At the PBEsol level, the band of the Si-O stretch of OH bonded to Si (mixed with the wag of CH2 bonded to C and Ru; motion of the slab's own bonds; the higher in wavenumber of 2 such; one mode per cell) at the reacting site after the step O-H* + Ru(EtCp)(dmpd) → O-Ru(dmpd)* + EtCpH (dmpd = 2,4-dimethylpentadienyl) on α-cristobalite SiO₂(101) with a single-silanol density of 4.9 nm⁻² (1.6 nm² cell) (remark: such values missed their lab check in r2SCAN+rVV10; the product may have lower forms) shows a harmonic vibrational frequency of 934 1/cm.

At the rev-vdW-DF2 level, the band of the bend of CH bonded to two C (the 7th highest in wavenumber of 7 such; one mode per cell) at the reacting site after the step Si-H* + CoCp2 → Si-C5H5* + CoH(C5H5) on dimerized Si(100) slab (2×1 reconstruction, one terminal H per dimer atom) (1.2 nm² cell) (remark: the product may have lower forms) shows a harmonic vibrational frequency of 691 1/cm.

At the r2SCAN+rVV10 level, the band of the Si-N stretch of NH2 bonded to Hf and Si (4 modes per cell) at the reacting site before the step N-H* + N-HfCl3* → (N)2HfCl2* + HCl (earlier: HfCl4 binds at N-H and loses Cl as HCl) on (0001) face of beta-Si₃N₄ carrying 6.0 NH₂ sites and 6.0 NH sites per nm² (1.5 nm² cell) (remark: such values missed their lab check in r2SCAN+rVV10) shows an ω_harm (intensity-weighted mean) of 801 1/cm and an ω_harm (D in place of H) of 785 1/cm.

According to r2SCAN, interstitial O next to interstitial O in beta-Ga2O3 (space group C2/m) (charge 0, at a 3-fold site of O, C1 but nearly Cs symmetry, local vibrational mode: the highest of 2, mainly a stretch of O-O) (remark: its lab check passed, but had no case like this) has a harmonic frequency of 976 1/cm, a harmonic vibrational frequency (80-site supercell, single k-point) of 960 1/cm, an ω_harm (¹⁸O substituted for ¹⁶O at both defect O atoms) of 952 1/cm and a harmonic LVM frequency (¹⁸O instead of ¹⁶O on one atom 1.47 Å away from the defect oxygen) of 946 1/cm.

At the r2SCAN+rVV10 level, the band of the antisymmetric Ru-O stretch of O bonded to three Ru and Si (one mode per cell) at the reacting site after the step SiMe3(NMe2) → SiMe3* + NMe2* on Ru(0001), with a quarter layer of O in hcp hollows (2×2) (1.0 nm² cell) (remark: such values missed their lab check in r2SCAN+rVV10; the product may have lower forms) shows a harmonic vibrational frequency of 330 1/cm and an ω_harm (D in place of H) of 313 1/cm.

At the r2SCAN level, interstitial O in cubic Y2O3 (space group Ia-3) (charge +2, C1 symmetry, local vibrational mode: the highest of 2) (remark: its lab check passed, but had no case like this) shows a harmonic frequency of 868 1/cm and a harmonic wavenumber after ¹⁶O → ¹⁸O isotopic substitution of the defect's oxygen of 842 1/cm.

At the r2SCAN+rVV10 level, the band of the bend of OH bonded to two Hf (the lower in wavenumber of 2 such; one mode per cell) at the reacting site before the step OH* + MeSO3H → O3SMe* + H2O on hydroxylated monoclinic HfO2(-111), with 2.3 terminal OH and 2.3 bridging OH per nm² (1.3 nm² cell) (remark: such values missed their lab check in r2SCAN+rVV10) shows a harmonic vibrational frequency of 943 1/cm and an ω_harm (D in place of H) of 686 1/cm.

According to r2SCAN+rVV10, the band of the bend of OH bonded to two Al (the highest in wavenumber of 4 such; one mode per cell) at the reacting site before the step Ru(chd)(CO)3 → Ru(chd)(CO)2* + CO (chd = 1,3-cyclohexadiene) on OH-terminated α-Al₂O₃(0001) with 15.3 bridging OH nm⁻² (1.4 nm² cell) (remark: such values missed their lab check in r2SCAN+rVV10) has a harmonic vibrational frequency of 969 1/cm and an ω_harm (D in place of H) of 727 1/cm.

At the r2SCAN level, a B–Ca defect pair (B_{Al}–Ca_{Al}) in AlN (charge -1, Cs symmetry, local vibrational mode: the 2nd highest of 3) (remark: may lie within the host's longitudinal optical band) shows a harmonic frequency of 913 1/cm and a harmonic wavenumber ν̃ after ¹¹B → ¹⁰B isotope substitution of the defect boron atom of 931 1/cm.

At the HSE06 level, a C–Sn defect pair (C_{Ge}–Sn_{Ge}) in Ge (at the measured lattice, charge 0, C3v symmetry, local vibrational mode: the highest of 2, 2-fold degenerate) shows a harmonic vibrational frequency (64-site supercell, single k-point) of 558 1/cm.